Simulation summary

MgNi₂Ga (Fm-3m, no. 225) / DFT-PBEsol / density of states within about 0.2 eV of the Fermi energy 0.593 states/eV per atom / ⟨v_F⟩ 5.452 10⁵ m/s
Nb₂Si₃C₅ (Imm2, no. 44), B incorporated on the C sublattice (B_C) (site 3 of 3), 4% B / DFT-r2SCAN / cell length a 3.152 Å / b lattice parameter 16.22 Å / cell length c 4.671 Å / mean dopant-site bond length (CN = 4) 2.088 Å / relative change in mean atomic volume 0.502 %
SnSi2Ge3 (P3m1) / DFT-PBE / cell length a 4.104 Å / cell length c 10.10 Å
TaS₂ (R-3m, no. 166), isolated sheet, 5 layers / r²SCAN+rVV10 / density of states within about 0.2 eV of the Fermi energy 0.458 states/eV per atom
rock-salt LiCl (Fm-3m, no. 225), (110) facet, 14.3 Å film / DFT-r2SCAN / γ_surf 0.39 J m⁻²
wurtzite CdSe (P6₃mc, no. 186), (11-20) facet, 4.3 Å film / BLYP+D3(BJ) / conduction band minimum below the vacuum level 3.57 eV; vs measured: CdSe (hexagonal, P63mc): electron affinity 4.95 eV
WSSe, isolated sheet / DFT-PBE (remark: doubtful) / conduction band minimum below the vacuum level 4.14 eV
In₂SbAsSeTe₅ (Pm, no. 6) / SevenNet-l3i5 (machine-learned potential) (remark: doubtful: it includes the strain energy of another functional's geometry) / enthalpy of formation -0.18 eV per atom
TiBr₂Cl₂ (P2, no. 3) / PBE+D3(BJ) / enthalpy of formation -1.52 eV per atom
ReCoSi₂ (P2₁, no. 4), (001) facet, 4.7 Å film / DFT (LDA) / WF 4.59 eV
ceria (CeO₂) (Fm-3m, no. 225) / DFT-PBE / cell length a 5.464 Å; vs measured: a = 5.41 Å (fluorite, X-ray diffraction)
AuCdSn₂, film, in (10-10) orientation,, about 12 Å thick (on the ordered crystal's own axes), with Sb for the outermost Sn / DFT-PBEsol / WF 4.51 eV